Simulation summary

According to HSE06, a (11-20) slab of NaLuPo2 (No. 166) (8.8 Å slab) has a calculated E_gap of 1.95 eV. At the r²SCAN level, a sheet of TiMnS4 (P2/m) (2 layers) (remark: doubtful: the gap is so narrow that the bands may be crossed or inverted) shows a calculated E_gap of 0.03 eV. According to N12-SX, the (110) surface of CdZnS2 (Pmn21) (10.2 Å film) has a calculated E_gap of 2.93 eV. According to HSE06, the (100) surface of SiSn (C2) (8.5 Å film, hydrogen-capped) has a calculated E_gap of 2.23 eV.